Ti₅WRu₄ (space group P4/mmm, No. 123), (1 1 0) face, 8.6-Å-thick slab by PET-OMAD-S (machine-learned potential) -> specific surface energy 2.61 J/m2
Sr3HfFe2O9 (space group P-3m1) by SevenNet-0 (machine-learned potential) -> Hill shear modulus 41.00 GPa, aggregate Young's modulus Y (VRH) 109.4 GPa, elastic constant C11 177.9 GPa, elastic constant C12 80.82 GPa, elastic constant C13 69.06 GPa, elastic constant C33 191.9 GPa